At the r2SCAN+rVV10 level, Te-substitutional Cl in freestanding ML 2H-WTe2 (remark: depends on the cell's size; a carrier spreads over the cell; not checked against measurements) shows a defect formation energy in the neutral charge state, with chemical potentials set by Cl2 gas and solid Te of 0.26 eV.
According to HSE06//r2SCAN+rVV10, the removal of one surface atom as InCl(g) on initially bare InP(110), after adsorbing 16.3 Cl per nm² (1.47 nm² cell) (remark: not checked against measurements; a rebuilt layer, which a real surface needn't reach; an upper bound) has a lowest removal energy found among the sites, with any ligands supplied by the surface of 1.89 eV.